Formula, Case, Functional, Remark, "ΔE_B(In 1s, initial state) with respect to the pristine-film In average [eV]", "In 1s binding energy shift in the initial-state approximation, relative to the same atom without the defect [eV]"
a-InGaZnO4 cooled at a rate of 270 × 10¹² K/s, "In atom (bonded to 6 O; 3.91 Å from the defect) at interstitial H (charge -1; as H on metal; nearest metals In at 1.8 Å, Zn at 2.1 Å, In at 2.8 Å, Ga at 3.1 Å and Zn at 3.3 Å)", r²SCAN, "not checked against measurements; a learned potential made the glass; usually not the lowest form at this charge; includes a lasting rearrangement of the glass; without the cell's charged background, about 0.2 eV higher per unit of positive charge; with the core hole its sign may differ", -0.54, 0.03